{"formula": "bare Mo(110) vs. a-SiO2 (4.1 OH/nm²)", "case": "initial uptake of trimethylgallium after the inhibitor aniline (100 Pa; a full layer wherever it stays), precursor partial pressure 10 Pa", "xc": "transition-state theory on rev-vdW-DF2//r2SCAN+rVV10 (no better than guessing on published processes)", "remark": "this method missed its lab check on sticking probabilities; first steps on ideal surfaces, not a film's selectivity; one patch of a glass that a learned potential made; the slab has a lower form; this approach missed its lab check on selectivity", "log10(R_Mo(110)/R_SiO2) for uptake at 150 °C": -15.1, "log10(R_Mo(110)/R_SiO2) for uptake at 250 °C": -12.2, "log10(R_Mo(110)/R_SiO2) for uptake at 350 °C": -10.3}